With RPBE on r2SCAN geometries, we obtain for Sb_Ru in cubic RuSi in Pm-3m (Δμi ≤ 0 and vacancy E_f ≥ 0 as the only bounds on the rich limits, no limits from other compounds) (remark: not checked against measurements; may not be converged with the cell's size) a dissolution energy of Sb from bulk Sb (Ru-rich) of 5.62 eV and a dissolution energy of Sb from bulk Sb (Si-rich) of 5.15 eV.

Calculations on interstitial H in amorphous In-Hf-Zn oxide (In:Hf:Zn = 3:1:2) (145-atom sample no. 4) with HSE06 (relaxed in HSE06) (remark: a learned potential made the glass; the activation energy is too high, to judge by measurements on In-Ga-Zn oxides) yield an effective long-range hopping barrier with the deepest site as energy zero, charge +1 of 1.26 eV.

Calculations on a gain peak (mostly the rock of CH3 bonded to N) in the infrared difference spectrum (after less before, reacting groups only, field normal to the surface, 20 cm-1 line width) of the step Zr-O-H* + Hf(NMe2)4 → Zr-O-Hf(NMe2)3* + HNMe2 (earlier: ZrCl4 binds at O-H and loses Cl as HCl, then H2O replaces the grafted group's Cl with OH, releasing HCl (three times)) on SiO2(101) (α-cristobalite, 4.9 single silanols/nm²) (in-plane cell area of 1.6 nm²) with r2SCAN+rVV10 (remark: such values missed their lab check in r2SCAN+rVV10; the product may have lower forms) yield a harmonic vibrational frequency of 1281 cm⁻¹.

Calculations on an O atom (bonded to 2 In and 1 Ga at 1.78 to 2.22 Å) in amorphous In-Ga oxide (In:Ga = 1:2) (defect-free, quenched sample 8) with HSE06 on r2SCAN geometries (remark: such values missed their lab check; a learned potential made the glass) yield a ¹⁷O quadrupole coupling constant (C_Q) of 5.88 MHz.

Calculations on surface fragment Al(Me-amd)(CH3)2 on the Al/Rh-terminated (110) face of RhAl (Me-amd: N,N'-dimethylacetamidinate) with rev-vdW-DF2 (remark: this method missed its lab check on binding energies) yield a ΔG_ads (harmonic approximation, 200 °C, 10 Pa) of 0.00 eV and a ΔG_ads (harmonic approximation, 300 °C, 10 Pa) of 0.34 eV.

Calculations on the gas-phase protolysis W(CH3O)2Br3 + CH3OH → W(CH3O)3Br2 + HBr with transition-state theory with Eckart tunneling on PBE0-D3(BJ)//ωB97X-D3(BJ) (remark: the same calculation in ωB97M-V missed its lab check on rates; overstated, as the saddle lies below the reactants; strong spin-orbit coupling is left out) yield a common logarithm of the high-pressure limiting rate coefficient in cm³ molecule⁻¹ s⁻¹ at 100 °C of -15.0, a common logarithm of the high-pressure limiting rate coefficient in cm³ molecule⁻¹ s⁻¹ at 200 °C of -15.0, a common logarithm of the high-pressure limiting rate coefficient in cm³ molecule⁻¹ s⁻¹ at 300 °C of -14.9 and a common logarithm of the high-pressure limiting rate coefficient in cm³ molecule⁻¹ s⁻¹ at 400 °C of -14.8.

Calculations on CH3 adsorbed on Mo(321) precovered with 2.4 (Cp) per nm² (1.67 nm² cell) with RPBE//rev-vdW-DF2 (remark: the same calculation in rev-vdW-DF2 missed its lab check on clean surfaces; the layer has a lower arrangement that the search missed) yield an adsorption energy E_ads (negative = bound) of -1.68 eV.

Calculations on a metal with a share of the trapped electrons at interstitial H (charge -1; with two electrons trapped on metals) in In2O3 with an amorphous structure with LAK ΔSCF on r2SCAN geometries (remark: not checked against measurements; a learned potential made the glass; without the cell's charged background, about 0.2 eV higher per unit of positive charge; most sites may ionize in a larger cell; some sites aren't minima in HSE06; most sites include a lasting rearrangement of the glass; most sites are probably less stable than at charge +1) yield a site-averaged In 3d CLS (63 In sites, site BE minus mean In BE in the defect-free film) of -0.32 eV, an In 3d XPS binding-energy shift from the element's average in the defect-free film (lowest of 63 sites occupied by In) of -0.84 eV, a highest In 3d core-level shift among 63 In sites, relative to the mean In 3d binding energy of the defect-free film of 0.16 eV, an average In 3d chemical shift for indium bonded to 3 O (10 sites, relative to the mean indium binding energy in the defect-free film) of -0.19 eV, an average In 3d chemical shift for indium bonded to 4 O (41 sites, relative to the mean indium binding energy in the defect-free film) of -0.34 eV and an average In 3d chemical shift for indium bonded to 5 O (12 sites, relative to the mean indium binding energy in the defect-free film) of -0.36 eV.

Calculations on the gas-phase protolysis RhCl(PF3)2 + CH3CH(CH3)OH → Rh(CH3CH(CH3)O)(PF3)2 + HCl with ωB97X-D3(BJ) yield a bond length r(Rh–Cl) (reactant 1, reacting bond) of 2.26 Å, a Mayer bond order of the reacting Rh-Cl bond in the first reactant of 0.86, a Hirshfeld atomic charge on rhodium in reactant 1 of 0.13 e, a d(H–O) of the reacting bond in the second reactant of 0.96 Å and a second-reactant Mayer bond order for the H–O bond that undergoes reaction of 0.98.

With HISS, we obtain for the (As_N–F_N) defect complex in GaN (M_tot = 0 μ_B at q = +2, M_tot = 1 μ_B at q = +1, metastable state at q = +2) (remark: one charge is never the lowest (negative U); one vibration describes it poorly; such barriers missed their lab check, and real ones can be far lower) a classical hole trapping barrier from configuration-coordinate potential energy curves, defect charge +1 before capture of 0.53 eV.

With RPBE//rev-vdW-DF2, we obtain for the Al(CH3)2Cl* → Al(CH3)Cl* + CH3* step on a mixed Al/Co-terminated CoAl(110) slab carrying 3.3 co-adsorbed PF3 per nm² (in-plane cell area 0.91 nm²) (remark: an adsorbate has partly split; the reactant is unbound in this method, so this means little) an activation barrier relative to the adsorbed reactant of 0.16 eV.

With r2SCAN, we obtain for Mg on In's site at the In core of the 30° Shockley partial in InP in F-43m (Burgers vector 1/6⟨112⟩, line along ⟨110⟩, glide plane (111), core structure: glide set, with its core atoms paired along the line, one defect per 16.7 Å of line) (remark: this method missed its lab check in Si; includes the potential of a charged line, which depends on the cell) an Eb to the dislocation (Eb > 0 attractive), EF − E_VBM = 0.56 eV of 0.65 eV and an Eb to the dislocation (Eb > 0 attractive), EF − E_VBM = 1.01 eV of 0.03 eV.

With HISS, we obtain for Ga vacancy (V_Ga) near the heterojunction of pseudomorphic Al0.5Ga0.5N with GaN(0001) (6.2 Å into the GaN from interface 1 (Ga-face (0001) GaN against Al0.5Ga0.5N), site bonded to 4 N) (remark: one site in one model; a metastable level in HSE06; the defect moves or rebonds away from this site; a broken-symmetry spin state; the same calculation in HSE06 missed its lab check) an E(+2/+1) − EV, with EV of GaN of 0.33 eV.

Calculations on HCl-mediated Sc–N bond scission in the ScN model cluster Sc(OH)2(H2O)-NHSc(OH)2(H2O) in water (route starting with metal binding of the new group, in 1 M pre-associated etchant with 3 extra explicit solvent waters) with r2SCAN-D4/SMD//B3LYP-D4 (remark: this method missed its lab check; the metal has fewer neighbors than in many solids, so may react far more easily than its film; the metal may hold too few waters; ωB97M-V's barriers on metals are below measured ones; forms with a further bridge, which can be much lower, were left out) yield a log10 of the Eyring rate constant per bond (s⁻¹) at 25 °C and 1 M preassociated etchant of 4.2.

With HSE06 on r2SCAN geometries, we obtain for an O atom (bonded to 3 Ga; 3.71 Å from the defect) at an O vacancy holding one H (charge +1; as H on metal; the missing O was bonded to 3 Ga; nearest metals Ga at 1.8 Å, Ga at 2.1 Å, Ga at 2.4 Å, Ga at 3.2 Å and Ga at 3.5 Å) in Ga2O3 with an amorphous structure (remark: such values missed their lab check; a learned potential made the glass) a ¹⁷O quadrupole coupling constant (C_Q) of 5.38 MHz.

With HSE06, we obtain for Cu on Zn's site next to a vacancy of O in wurtzite ZnO in P63mc (net spin 0 μB at charge +1 and 1 μB at charge 0) (remark: a lower electronic state was found; one charge is never the lowest (negative U); one vibration describes it poorly; such barriers missed their lab check, and real ones can be far lower) a classical hole trapping barrier from configuration-coordinate potential energy curves, defect charge 0 before capture of 0.01 eV.

With rev-vdW-DF2, we obtain for the reaction CH3N* → CH2N* + H* on Al-terminated NiAl(100) (remark: this method missed its lab check) an activation barrier relative to the adsorbed reactant of 0.36 eV.

Calculations on a C atom (in CO2; bonded to 2 O, and to Si of the surface) of reacted CO2 (inserted into a surface Si-Si bond) on Si(100)-(2×1):H,NH2 with one of each on every dimer and all NH2 along the same edge of the row (coverage 0.85 × 10¹⁴ cm⁻²) with PBEsol ΔSCF on r2SCAN+rVV10 geometries (remark: other products may be lower; less sure, as electrons probably drifted into a level that the hole pulls down) yield an EB(C 1s) (adsorbate-free surface E_vac = 0, calibrated to one experimental line) of 291.48 eV.

With r2SCAN, we obtain for an In atom (bonded to 5 O; 2.95 Å from the defect) at interstitial H (charge +1; as a hydroxyl; nearest metals Ga at 2.2 Å, Ga at 2.5 Å, In at 2.7 Å, In at 2.8 Å and Ga at 2.8 Å) in amorphous indium-gallium oxide (2:1 In:Ga) (remark: such values missed their lab check, which had only other elements; a learned potential made the glass) a ¹¹⁵In quadrupolar coupling constant C_Q of -131 MHz and a quadrupolar asymmetry parameter ηQ of 0.38.

Calculations on the O atom (of those within 4 Å) whose 1s level changes most at an O vacancy (charge +2) in amorphous In-Ga-Zn oxide (In:Ga:Zn = 3:1:1) with LAK with a full core hole on r2SCAN geometries (remark: such values missed their lab check; a learned potential made the glass; some sites aren't minima in HSE06; some sites include a lasting rearrangement of the glass) yield an E_onset(defect) − E_onset(defect-free) for the O K edge of the same atom, averaged over 34 sites of -0.14 eV, a ΔE_onset (O K-edge XAS, same atom with defect minus without, min over 34 sites) of -1.42 eV, a maximum signed shift among 34 sites of the O K-edge NEXAFS onset from that of the same atom in the defect-free cell of 0.70 eV, a SD (1σ) of the shift in O K-edge XANES onset energy over 34 sites of 0.41 eV and an O K-edge XAS onset shift versus the same atom in the defect-free cell, averaged over 5 sites with 2 In, 1 Ga and 1 Zn neighbours of -0.06 eV.

With ωB97M-V//ωB97X-D3(BJ), we obtain for the gas-phase ion-pair formation e⁻ + CoCp(vtms) → Co(vtms)⁺ (rearranged) + Cp⁻ + e⁻ (vtms: vinyltrimethylsilane) (remark: not checked against measurements) a 0 K thermochemical threshold energy of 7.68 eV.

With r2SCAN-D4/SMD//B3LYP-D4, we obtain for the aqueous cleavage of the Si-N bond of SiF3-N(SiH3)2 (a cluster model of silicon nitride) by HF2⁻ (1 further explicit water, etchant at 1 mol/L, associative path) (remark: this method missed its lab check; the change with temperature is unreliable; with so few waters the barrier may be far off; ωB97M-V's Si-N barriers are far below those from measured etch rates) a log10 of the Eyring rate constant per bond (s⁻¹) at 80 °C and 1 M etchant of 6.2.

Calculations on an O atom (bonded to 1 In, 1 Ga and 1 Zn; 3.00 Å from the defect) at an O vacancy (charge 0; the missing O was bonded to 3 In; nearest metals In at 1.5 Å, In at 2.2 Å, In at 2.6 Å, In at 3.5 Å and Zn at 3.5 Å) in amorphous In-Ga-Zn-O (In:Ga:Zn = 5:1:6) with r2SCAN (remark: not checked against measurements; a learned potential made the glass; includes a lasting rearrangement of the glass; with the core hole its sign may differ) yield an initial-state O 1s core-level binding energy shift relative to the O average in the defect-free film of 0.06 eV and an O 1s binding energy shift in the initial-state approximation, relative to the same atom without the defect of 0.35 eV.

Calculations on the band of the O-C stretch of CH3 bonded to O (one mode per cell) at the reacting site before the step OMe* + H* → MeOH (earlier: MeOH dissociates at a bond to H) on Ru(0001) (clean) (in-plane cell area of 1.0 nm²) with rev-vdW-DF2 yield a mean length of the bonds involved in the stretch of 1.438 Å.